With HSE06-D3(BJ)//r2SCAN+rVV10 with a ωB97M-V cluster correction, we obtain for the etch step (*Ge)GeF3 + H2O(g) → *GeH + GeF3(OH)(g) (H2O breaking the last Ge-Ge back bond; once the site has reacted with 2 F2) on fluorine-terminated germanium (110) with one Ge-F bond per top-layer atom (in-plane cell area of 1.36 nm²) (remark: r2SCAN+rVV10 missed its lab check on barriers; a higher saddle may lie on the way; the saddle covers only a later part of the step) an activation barrier (from the adsorbed state) of 1.06 eV, a transition-state energy (relative to the separated reactants) of 0.39 eV and an overall barrier (largest rise from any state to a later one, desorption included) of 1.06 eV.

Calculations on the etch step (*O)SiF3 + CF2(g) → SiF3-CF2-*O (CF2 inserting into the Si-O back bond; once the site has reacted with 2 HF) on amorphous SiO$_{2}$ with a surface F coverage of 4.1 nm⁻² (initial bond lengths at the reacting Si: Si–F 1.56, 1.57 and 1.57, Si–O 1.60 Å, cleaved bond 1.60 Å, 1.45 nm² supercell) with rev-vdW-DF2//r2SCAN+rVV10 (remark: r2SCAN+rVV10 missed its lab check on barriers; one patch of a glass that a learned potential made; one site of one small amorphous model; the surface is metastable, as it has a lower form) yield an activation barrier (from the adsorbed state) of 0.83 eV, a transition-state energy (relative to the separated reactants) of 0.59 eV, a reverse barrier of 1.00 eV and an overall barrier (largest rise from any state to a later one) of 0.83 eV.